Calculated properties

We ran r²SCAN on AuMg<sub>4</sub>Ca (space group Pmma) and found that its absolute value of eQV_zz/h at the gold nucleus is 66.3 MHz and its max. NQR freq. (Au) is 35.1 MHz.
We ran r2SCAN+SOC on electrons as charge carriers in D024 Pt<sub>3</sub>Zr (space group P6<sub>3</sub>/mmc) (remark: The undoped crystal's own electrons and holes change the coefficient by 10 μV/K or more up to 10²¹ per cm³ at 300 K, up to 10²¹ at 600 K and up to 10²¹ at 900 K, and the second set's often at heavier doping and lower temperature too. Those values, of which some even have their sign reversed, hang on the overlap, and on giving electrons and holes the same relaxation time) and found that its Seebeck coefficient S at T = 600 K and doping concentration 1e+18 cm⁻³ is -5 μV/K and its Seebeck coefficient S at T = 600 K and doping concentration 1e+19 cm⁻³ is -5 μV/K.
We ran r²SCAN on Ir-193 Moessbauer spectrometry of Zn<sub>8</sub>PtIr<sub>2</sub> (space group Cmmm) and found that its quadrupolar splitting for Ir is -1.20 mm/s, its Ir-site V<sub>zz</sub> is -6.88 ×10²¹ V/m² and its quadrupole asymmetry parameter for iridium is 0.92.
We ran HSE06+SOC on WSrON<sub>2</sub> (space group P1) and found that its undoped Seebeck coefficient at 600 K is -324 μV/K.
When PdMnF<sub>6</sub> (space group R-3) is calculated with HSE06, the calculated VBM–CBM gap is 3.33 eV.
We ran r²SCAN on IrRb<sub>2</sub>CsF<sub>6</sub> (space group Pmmn) and found that its Ir-site V<sub>zz</sub> is 0.74 ×10²¹ V/m², its quadrupole asymmetry parameter for iridium is 0.20, its absolute value of eQV_zz/h at the iridium nucleus is 14.7 MHz and its max. NQR freq. (Ir) is 7.39 MHz.
When EuCrP<sub>2</sub>O<sub>8</sub> (space group C2/c) is calculated with r2SCAN+U, the P-site V<sub>zz</sub> is -1.69 ×10²¹ V/m² and the quadrupole asymmetry parameter for phosphorus is 0.40.
We ran r2SCAN with HSE06 band edges on substitutional lead on the bismuth site (Pb<sub>Bi</sub>) in Ta<sub>2</sub>Bi<sub>2</sub>CaO<sub>9</sub> (space group Cmc2<sub>1</sub>) (in the growth that favours it most) and found that its energy of defect formation with the Fermi level at the gap centre is 0.12 eV.
When K<sub>8</sub>Br<sub>4</sub>Cl<sub>3</sub> (space group C2/m) is calculated with r2SCAN+rVV10, the minimum K–Cl interatomic distance is 3.16 Å and the minimum K–Br interatomic distance is 3.21 Å.
We ran r2SCAN+SOC on Co<sub>2</sub>Fe<sub>5</sub> (space group R-3m) and found that its MAE density is 0.096 MJ/m³, its E<sub>MCA</sub> is 0.0069 meV per magnetic atom, its anisotropy field is 0.096 T, its hardness parameter κ is 0.14 and its upper bound on (BH)_max is 184 kJ/m³.
We ran r²SCAN on Ga<sub>5</sub>Gd<sub>3</sub>O<sub>12</sub> garnet (at 300 K) and found that its cutoff frequency for 50% of the phonon heat transport in 100 nm grains is 56 cm⁻¹ and its cutoff frequency for 90% of the phonon heat transport in 100 nm grains is 167 cm⁻¹.
When a neutral Ti vacancy in orthorhombic Y2TiO5 (space group Pnma) (Ti-rich) is calculated with r²SCAN, the E<sub>f</sub> (unrelaxed) is 16.57 eV and the ΔM<sub>tot</sub> is 2 μB.
We ran r2SCAN+U on MnMgP<sub>2</sub>O<sub>7</sub> (space group C2) (at 300 K) and found that its percent 4-phonon contribution to τ⁻¹ of heat-carrying phonons is 32 and its 100 × κ<sub>C</sub>/(κ<sub>P</sub> + κ<sub>C</sub>) is 29.
We ran r2SCAN with HSE06 band edges on Ta vacancy in Sr2InTaO6 (space group P21/c) and found that its number of unpaired electrons (q = +3) is 2, its number of unpaired electrons (q = +2) is 1, its number of unpaired electrons (q = +1) is 0.00 and its number of unpaired electrons (q = -1) is 0.00.
When Fe<sub>8</sub>NbZr<sub>3</sub> (space group R3m) is calculated with r2SCAN+SOC, the Nb orbital moment for magnetization along the c axis is -0.011 μB and the μ<sub>orb</sub> of Nb (spins ∥ a) is -0.012 μB.
When BiTeI on Cu2WS4 is calculated with r2SCAN+rVV10 with HSE06 band edges (remark: this method failed a lab check: barrier for holes), the E<sub>v</sub>(Cu<sub>2</sub>WS<sub>4</sub>) - E<sub>v</sub>(BiTeI) is -0.058 eV.
We ran r2SCAN+rVV10 with HSE06 band edges on a gallium vacancy (V<sub>Ga</sub>) in ordered Ga<sub>0.5</sub>Al<sub>0.5</sub>Sb (space group P-4m2) (in the growth that favours it most) and found that its energy of defect formation with the Fermi level at the gap centre is 2.11 eV.
When LaTaO<sub>4</sub>(001) (P2<sub>1</sub>/c) on Si<sub>2</sub>N<sub>2</sub>O(100) (Cmc2<sub>1</sub>) is calculated with r2SCAN+rVV10 with HSE06 band edges, the E<sub>v</sub>(LaTaO<sub>4</sub>) - E<sub>v</sub>(Si<sub>2</sub>N<sub>2</sub>O) is 1.41 eV and the E<sub>c</sub>(LaTaO<sub>4</sub>) - E<sub>c</sub>(Si<sub>2</sub>N<sub>2</sub>O) is -0.26 eV.
When InAu<sub>4</sub>Pd<sub>4</sub> (space group I4/mmm) is calculated with r²SCAN, the Au-site V<sub>zz</sub> is 5.97 ×10²¹ V/m² and the quadrupole asymmetry parameter for gold is 0.04.
We ran HSE06+SOC on Pb<sub>2</sub>O<sub>3</sub> (space group Cmcm) and found that its undoped a-axis Seebeck coefficient at 900 K is -566 μV/K, its Seebeck coefficient S<sub>b</sub> of the undoped material at 900 K is -882 μV/K and its intrinsic c-axis thermopower at 900 K is -549 μV/K.
When Au-197 Moessbauer spectrometry of AuAgLa (space group Immm) is calculated with r²SCAN, the quadrupolar splitting for Au is 3.32 mm/s, the Au-site V<sub>zz</sub> is 31.3 ×10²¹ V/m² and the quadrupole asymmetry parameter for gold is 0.09.
We ran r2SCAN+SOC on W3MoTe6Se2 (space group P3m1) (remark: The undoped crystal's own electrons and holes change the coefficient by 10 μV/K or more up to 10¹⁹ per cm³ at 300 K, up to 10¹⁹ at 600 K and up to 10²⁰ at 900 K, and the second set's often at heavier doping and lower temperature too. Those values, of which some even have their sign reversed, hang on the gap, and on giving electrons and holes the same relaxation time. r2SCAN usually makes a gap too narrow. HSE06 gives these bands a gap of 0.30 eV) and found that its σ<sub>cc</sub>/τ at zero doping and T = 300 K is 4.7e-05 ×10¹⁸ per Ω m s.
We ran r²SCAN on TaPdF<sub>6</sub> (space group I4/mmm) and found that its magnetic moment per atom is 0.00 μ_B/atom.
We ran r2SCAN+U on V<sub>2</sub>CrO<sub>6</sub> (space group P-1) and found that its m*<sub>h</sub> (5° off [11−1]) is 2.7 m0, its m*<sub>h</sub> (15° off [1−1−1]) is 9.1 m0 and its m*<sub>h</sub> (24° off [1−11]) is 42 m0.